DFT results

the study of doping limits (r²SCAN+rVV10, against HSE06's band edges) run on SnSe5 (C2/m) finished: n-type pinning energy below the CBM = -0.44 eV, p-type Fermi level limit above E_v = 0.46 eV
the study of doping limits (r²SCAN+rVV10, against HSE06's band edges) run on Ag2HgSnSe2S2 (C2) finished: n-type pinning energy below the CBM = -0.05 eV, p-type Fermi level limit above E_v = 0.29 eV
the study of doping limits (r²SCAN, against HSE06's band edges) run on ordered K0.5Na0.5GaO2 (I-4) finished: n-type pinning energy below the CBM = -0.14 eV
the study of doping limits (r²SCAN, against HSE06's band edges) run on Cu2CdO4 (Fddd) finished: n-type pinning energy below the CBM = -0.40 eV, p-type Fermi level limit above E_v = 0.55 eV
the study of doping limits (r²SCAN+rVV10, against HSE06's band edges) run on SrZnPF (P4/nmm) finished: n-type pinning energy below the CBM = 0.18 eV
the study of doping limits (r²SCAN, against HSE06's band edges) run on Tl2Si2O7 (C2/m) finished: n-type pinning energy below the CBM = -0.90 eV
the study of doping limits (r²SCAN, against HSE06's band edges) run on cesium stannate (Cmcm) finished: n-type pinning energy below the CBM = 0.20 eV
the study of doping limits (r²SCAN+rVV10, against HSE06's band edges) run on SrSmInSeS3 (Pnma) finished: n-type pinning energy below the CBM = 0.34 eV, p-type Fermi level limit above E_v = 0.90 eV, lower of the n-type and p-type doping limits = 0.34 eV
the study of doping limits (r²SCAN+rVV10, against HSE06's band edges) run on K2PdSe2 (Cmc21) finished: n-type pinning energy below the CBM = -0.11 eV, p-type Fermi level limit above E_v = -0.54 eV
the study of doping limits (r²SCAN, against HSE06's band edges) run on Ag2HgGeS4 (Pc) finished: n-type pinning energy below the CBM = 0.25 eV, p-type Fermi level limit above E_v = 0.36 eV
the study of doping limits (r²SCAN+rVV10, against HSE06's band edges) run on LiCu4Mg9BeAl5Te20 (P1) finished: n-type pinning energy below the CBM = 1.36 eV, p-type Fermi level limit above E_v = 0.66 eV, lower of the n-type and p-type doping limits = 0.66 eV
the study of doping limits (r²SCAN+rVV10, against HSE06's band edges) run on ordered W0.5Mo0.5SeS (P3m1) finished: n-type pinning energy below the CBM = -0.95 eV
the study of doping limits (r²SCAN, against HSE06's band edges) run on strontium scandate (Cmcm) finished: n-type pinning energy below the CBM = -0.80 eV, p-type Fermi level limit above E_v = 0.72 eV
the study of doping limits (r²SCAN+rVV10, against HSE06's band edges) run on YAlI6 (Fdd2) finished: n-type pinning energy below the CBM = 0.01 eV
the study of doping limits (r²SCAN+rVV10, against HSE06's band edges) run on ordered Ba0.625Sr0.375CaSi (Pm) finished: n-type pinning energy below the CBM = -0.67 eV
the study of doping limits (r²SCAN, against HSE06's band edges) run on NaBiSiO5 (C2/c) finished: n-type pinning energy below the CBM = -0.33 eV
the study of doping limits (r²SCAN+rVV10, against HSE06's band edges) run on W4SbAs2Se8 (P-1) finished: n-type pinning energy below the CBM = 0.01 eV
the study of doping limits (r²SCAN, against HSE06's band edges) run on Ba3Cu2ScInO5Te2 (I4mm) finished: n-type pinning energy below the CBM = 0.61 eV
the study of doping limits (r²SCAN+rVV10, against HSE06's band edges) run on W3Te3Se2S (Pnnm) finished: n-type pinning energy below the CBM = -0.96 eV
the study of doping limits (r²SCAN, against HSE06's band edges) run on K4Bi3SbO12 (R3) finished: n-type pinning energy below the CBM = -0.28 eV
the study of doping limits (r²SCAN, against HSE06's band edges) run on ordered GaSb0.5P0.5 (I-42d) finished: n-type pinning energy below the CBM = 0.08 eV, p-type Fermi level limit above E_v = -0.76 eV
the study of doping limits (r²SCAN+rVV10, against HSE06's band edges) run on AgInTeS (I212121) finished: n-type pinning energy below the CBM = 0.12 eV, p-type Fermi level limit above E_v = 0.22 eV
the study of doping limits (r²SCAN, against HSE06's band edges) run on CuGe12Si16P3 (P1) finished: n-type pinning energy below the CBM = 1.09 eV, p-type Fermi level limit above E_v = 0.38 eV
the study of doping limits (r²SCAN, against HSE06's band edges) run on ordered Mg0.4Cd0.2Zn0.4S (I-4m2) finished: n-type pinning energy below the CBM = -0.06 eV, p-type Fermi level limit above E_v = 0.16 eV